* gaseous ZnCp, name: (cyclopentadienyl)zinc: ωB97M-V//ωB97X-D3(BJ) energy change of the cation on relaxation from the neutral geometry -0.38 eV, change in anion energy upon geometry optimization from the neutral structure -0.57 eV
* amorphous 1:3:6 indium-gallium-zinc oxide, Ga atom (neighbours O at 1.81, 1.84, 1.86 and 1.86 Å; nearest metal Zn at 2.89 Å), defect-free, melt-quenched sample 1: HSE06 ΔSCF on r2SCAN geometries (remark: not checked against measurements; a learned potential made the glass) Ga 2p core-level binding energy shift relative to the Ga average in the defect-free film -0.37 eV
* wurtzite ZnO (space group P63mc), Cu on Zn's site next to N on O's site, charge 0, spin 1, about C1 symmetry, nucleus: Zn with 1 N at 1.96 Å and 3 O at 1.97 to 2.00 Å, 3.16 Å from the atom with the most spin: HSE06 quadrupole coupling constant of ⁶⁷Zn -10.1 MHz, asymmetry parameter η 0.50, Voronoi spin population of the atom 0.018 electrons, s-orbital spin population in the atom's PAW sphere -0.005 electrons, site-projected net spin of p character (PAW sphere) -0.002 electrons, d contribution to the site's PAW-sphere spin magnetisation 0.022 electrons
* zinc-blende gallium phosphide, P-site vacancy (VP), charge +2, spin 1/2, about C3v symmetry, nucleus: Ga with 4 P at 2.35 to 2.40 Å, 6.84 Å from the atom with the most spin, mean of 3 alike: HSE06 (remark: this charge is never the stable one) Voronoi spin population of the atom 0.004 electrons, s-orbital spin population in the atom's PAW sphere 0.001 electrons, site-projected net spin of p character (PAW sphere) 0.002 electrons, d contribution to the site's PAW-sphere spin magnetisation 0.001 electrons